HSE06-D3(BJ)//r²SCAN+rVV10 with a ωB97M-V cluster correction predicts that the etch step (*O)SiF3 + HCOOH(g) → *OH + SiF3(OCHO)(g) (HCOOH breaking the last Si-O back bond; once the site has reacted with 2 HF) on α-cristobalite SiO2(101) surface with 4.9 single silanols/nm² (simulation box with 1.63 nm² in-plane area) (remark: r2SCAN+rVV10 missed its lab check on barriers; a higher saddle may lie on the way; the saddle covers only a later part of the step; the saddle may be that of another motion) has an activation barrier relative to the adsorbed reactants of 1.06 eV, a transition state energy E_TS referenced to the free reactants of 0.35 eV and a maximum energy increase from any state to any later state along the reaction path, counting desorption of 1.30 eV.